First-principles data

We ran PBEsol on HSE06 geometries on a Ge–Au defect pair (Ge_Si–Au_Si) in diamond cubic Si in Fd-3m (charge 0, spin 3/2, about C3v symmetry, nucleus: Au with 3 Si at 2.42 Å and 1 Ge at 2.52 Å, part of the defect and with the most spin) (remark: the ground state is unsure) and found that its Voronoi spin population of the atom is 0.454 electrons.
When In on Hf's site in HfO2 in Pca21 (charge +1, spin 1, about C1 symmetry, nucleus: Hf with 7 O at 2.03 to 2.18 Å, 3.16 Å from the atom with the most spin) is calculated with HSE06 hybrid DFT (remark: a lower, rearranged state exists; the electron may be partly the host's own), the Voronoi spin population of the atom is -0.024 electrons, the N_s↑ − N_s↓ in the atom's PAW sphere is -0.001 electrons, the integrated p spin density inside the atomic PAW sphere is -0.001 electrons and the integrated d spin density inside the atomic PAW sphere is -0.023 electrons.
We ran PBEsol on HSE06 geometries on a vanadium substitutional on Si next to a F substitutional on C in 4H-SiC (4H polytype, charge +2, spin 1, on the hexagonal site of C and the quasi-cubic site of Si, about C1 symmetry, nucleus: Si with 4 C at 1.86 to 1.89 Å, 3.09 Å from the atom with the most spin) and found that its Voronoi spin population of the atom is 0.011 electrons.
When a vacancy–Sc defect pair (V_O–Sc_Zr) in monoclinic ZrO2 in P21/c (charge +2, spin 1/2, on the O site with 3 Zr at a mean 2.09 Å, about C1 symmetry, nucleus: Sc with 6 O at 2.04 to 2.17 Å, part of the defect, 2.17 Å from the atom with the most spin) is calculated with DD-PBE0 on HSE06 geometries, the Voronoi spin population of the atom is -0.010 electrons.
We ran r2SCAN on HSE06 geometries on a Si–F defect pair (Si_La–F_O) in hexagonal La2O3 in P-3m1 (charge +1, spin 1/2, on the O site with 6 La at a mean 2.73 Å, about C1 symmetry, nucleus: La with 6 O at 2.33 to 2.83 Å and 1 F at 2.73 Å, with the most spin) (remark: this charge is never the stable one; the cell is far too small for this state) and found that its Voronoi spin population of the atom is 0.149 electrons.